Sr6N2BiP (space group Fm-3m) by r2SCAN meta-GGA -> ν (Hill average) 0.176, longitudinal wave speed c_L in a polycrystal 4.691 km s⁻¹, aggregate shear-wave velocity V_S 2.942 km s⁻¹, Debye characteristic temperature from elastic data 320.4 K
muriate of potash by r2SCAN+D3(BJ) -> ν (Hill average) 0.282, longitudinal wave speed c_L in a polycrystal 4.207 km s⁻¹, aggregate shear-wave velocity V_S 2.320 km s⁻¹, Debye characteristic temperature from elastic data 248.0 K; vs lab value: Poisson's ratio = 0.29 (rocksalt), longitudinal speed of sound = 3.947 km/s (rock salt, single crystal, 298 K, Hill average of single-crystal elastic constants, ultrasonic pulse), transverse speed of sound = 2.18 km/s (sylvite), Debye temperature = 227 K (from elastic constants)